Simulation summary

PdSi3As4 (I-42m, #121); r²SCAN; formation energy -0.05 eV per atom
SnIn3Y4N4 (P4/nmm, #129); r²SCAN; formation energy -1.23 eV per atom
TaC (P63/mmc, #194); vdW-DF-cx; formation energy -0.69 eV per atom; vs measured: TaC (Fm-3m): formation enthalpy -143.09 kJ/mol (298 K)
Sc2Ca10N7 (P-3m1, #164); r²SCAN; formation energy -1.10 eV per atom
V3Cu2AgSr2O12 (C2/c, #15); r2SCAN+U; formation energy -2.19 eV per atom
Ag2Li4PoTe2 (P-3m1, #164); r2SCAN+D4; formation energy -0.74 eV per atom
ZnSrOTe (P63mc, #186); r²SCAN; formation energy -1.83 eV per atom
VCa3O4 (I4/mmm, #139); r2SCAN+U; formation energy -2.96 eV per atom
Ga2GeAs2 (R3m, #160); r2SCAN+rVV10; formation energy -0.33 eV per atom
TlF-II; rev-vdW-DF2; formation energy -1.78 eV per atom; vs measured: formation enthalpy -325 kJ/mol (298 K)
Pt7Al3O6 (P-3m1); r²SCAN; formation energy -1.61 eV per atom
ScZrMo2C4 (P-3m1); GGA-PBEsol; formation energy -0.52 eV per atom
Ba2CaAl2O6 (R-3m); r²SCAN; formation energy -3.20 eV per atom
FeLiAs (I-4m2, #119); r²SCAN; formation energy -0.29 eV per atom
ZnGeN2 (P-4m2); r²SCAN; formation energy -0.29 eV per atom
W2GeSi3 (P4mm, #99); r²SCAN; formation energy -0.18 eV per atom
BeZn2Se3 (Cmc21, #36); r2SCAN+rVV10; formation energy -0.86 eV per atom
Y2ReO5 (I4/m); r²SCAN; formation energy -3.07 eV per atom
InBa3AsP2 (Cmce, #64); r²SCAN; formation energy -1.15 eV per atom
Nd4SbTe3 (Pm-3m, #221); r2SCAN+rVV10; formation energy -1.65 eV per atom
Ga2Ag2TeS3 (C2, #5); r²SCAN; formation energy -0.53 eV per atom
Ti4Zn3MgO12 (R3, #146); r²SCAN; formation energy -2.78 eV per atom
BeZn2MgS4 (I-42m, #121); r2SCAN+rVV10; formation energy -1.19 eV per atom
InAgS2 (R-3m, #166); r2SCAN+rVV10; formation energy -0.52 eV per atom